[rev-vdW-DF2 on r²SCAN+rVV10 geometries] amorphous SiOCN with 11 at.% H (Si40O40N18C10H14 model), reaction Si-C + HF → Si-F + H-C of one molecule with one Si-C bond, attack on Si bonded to 3 O and 1 C, cleaving one 1.98 Å bond to C that carries 2 H and 2 Si, at 101°, 102° and 140° to that bond, site chosen for low product energy (remark: not checked against measurements; the glass is a bond-switching model): energy of the molecule beside the bond before it reacts (relative to the free gas and the empty glass) = -0.51 eV
[rev-vdW-DF2 on r²SCAN+rVV10 geometries] non-crystalline SiC hydrogenated to 42 at.% H (cell formula Si40C44H60), reaction Si-CH3 + H2O → Si-OH + CH4 of one molecule with one Si-CH3 bond, attack on Si (linked to 1 H, 3 C) with C leaving (linked to 3 H, 1 Si, at 109°/111°/115° to the breaking bond), for one representative linkage of 1.88 Å (remark: not checked against measurements; the glass is a bond-switching model): energy of the molecule beside the bond before it reacts (relative to the free gas and the empty glass) = 0.14 eV
[r²SCAN on r²SCAN+rVV10 geometries] amorphous Si4O5N2, reaction Si-O + HF → Si-F + H-O of one molecule with one Si-O bond, at one 1.65 Å bond picked for a low product, with the attacked Si bonded to 2 O and 2 N, and the leaving O to 2 Si at an angle of 91° to the bond (remark: not checked against measurements; a learned potential made the glass): energy of the molecule beside the bond before it reacts (relative to the free gas and the empty glass) = 0.02 eV
[r²SCAN+rVV10] a-Al2SiO5, reaction Si-O + HF → Si-F + H-O of one molecule with one Si-O bond, single typical site: bond length 1.63 Å, Si under attack with 4 O neighbors, departing O with 2 Si neighbors and a bond angle of 170° (remark: not checked against measurements; a learned potential made the glass; other bonds change too; the search is unsure in glasses with a metal): energy of the molecule beside the bond before it reacts (relative to the free gas and the empty glass) = -0.48 eV
[r²SCAN on r²SCAN+rVV10 geometries] a-SiO_x with x = 1.5 (simulation cell: Si44O66), reaction Si-O + HF → Si-F + H-O of one molecule with one Si-O bond, one site chosen for a low TS energy: bond length 1.65 Å, Si under attack bound to 3 O and 1 Si, departing O bound to 2 Si, ∠Si–O–Si = 136° (remark: not checked against measurements; the glass is a bond-switching model): energy of the molecule beside the bond before it reacts (relative to the free gas and the empty glass) = -0.29 eV
[r²SCAN on r²SCAN+rVV10 geometries] organosilicate glass (SiCOH) with CH3/Si = 1/3 (Si30C10O55H30 model), reaction Si-O + H2 → Si-H + H-O of one molecule with one Si-O bond, single typical site: bond length 1.6 Å, Si under attack with 4 O neighbors, departing O with 2 Si neighbors and a bond angle of 164° (remark: not checked against measurements; the glass is a bond-switching model): energy of the molecule beside the bond before it reacts (relative to the free gas and the empty glass) = 0.02 eV
[rev-vdW-DF2 on r²SCAN+rVV10 geometries] a-TiO2, reaction Ti-O + NH3 → Ti-NH2 + H-O of one molecule with one Ti-O bond, a single 1.79 Å bond, picked for its low product energy, between the attacked Ti (bound to 5 O) and the leaving O (bound to 2 Ti, bond angle 138°) (remark: not checked against measurements; a learned potential made the glass; other bonds change too; the search is unsure in glasses with a metal): energy of the molecule beside the bond before it reacts (relative to the free gas and the empty glass) = -0.57 eV
[PBE0-D3(BJ) on r²SCAN+rVV10 geometries] organosilicate glass (SiCOH) with two methyl groups to three Si (modelled as Si27C18O45H54), reaction Si-O + CH3OH → Si-OCH3 + H-O of one molecule with one Si-O bond, at one 1.62 Å bond picked as typical, with the attacked Si bonded to 4 O, and the leaving O to 2 Si at an angle of 139° to the bond (remark: not checked against measurements; the glass is a bond-switching model): energy of the molecule beside the bond before it reacts (relative to the free gas and the empty glass) = -0.49 eV
[rev-vdW-DF2 on r²SCAN+rVV10 geometries] Si32C16O48H32 model of organosilicate glass (SiCOH) in which one bridge in four is CH2, reaction Si-O + H2 → Si-H + H-O of one molecule with one Si-O bond, attack on Si bonded to 3 O and 1 C, cleaving one 1.63 Å bond to O that bridges 2 Si at 127°, site chosen for low TS energy (remark: not checked against measurements; the glass is a bond-switching model): energy of the molecule beside the bond before it reacts (relative to the free gas and the empty glass) = -0.06 eV
[r²SCAN+rVV10] hydrogenated amorphous silicon carbonitride (SiCN:H) with 39% H (modelled as Si36N22C28H54), reaction Si-H + NH3 → Si-NH2 + H2 of one molecule with one Si-H bond, at one 1.47 Å bond picked as typical, with the attacked Si bonded to 1 H and 3 N, and the leaving H to 1 Si (remark: not checked against measurements; the glass is a bond-switching model): energy of the molecule beside the bond before it reacts (relative to the free gas and the empty glass) = -0.45 eV
[r²SCAN on r²SCAN+rVV10 geometries] amorphous Ta2O5, reaction Ta-O + NH3 → Ta-NH2 + H-O of one molecule with one Ta-O bond, at one 2.13 Å bond picked as typical, with the attacked Ta bonded to 6 O, and the leaving O to 3 Ta at angles of 98° and 147° to the bond (remark: not checked against measurements; a learned potential made the glass; the search is unsure in glasses with a metal): energy of the molecule beside the bond before it reacts (relative to the free gas and the empty glass) = 0.44 eV
[PBE0-D3(BJ) on r²SCAN+rVV10 geometries] low-k organosilicate glass (SiCOH) with a 1:1 CH3:Si ratio (Si22C22O33H66 supercell), reaction Si-CH3 + HCl → Si-Cl + CH4 of one molecule with one Si-CH3 bond, one typical bond, r = 1.84 Å, θ(Si–C–X) = 109°/112°/112°, nearest neighbors of attacked Si: 3 O and 1 C, of leaving C: 3 H and 1 Si (remark: not checked against measurements; the glass is a bond-switching model): energy of the molecule beside the bond before it reacts (relative to the free gas and the empty glass) = -0.48 eV